HSE06 hybrid DFT gives Ta2VGeSi5 [C2] an electronic DOS in a window of about ±0.2 eV centered on the Fermi energy of 0.312 states/eV per atom.